DFT results

TaNbZn (space group P4/nmm)
functional: DFT-PBEsol
energy of formation: 0.12 eV/atom

SrTiNb2O8 (space group C2/m)
functional: DFT-r2SCAN
volume: 15.6 Å³/atom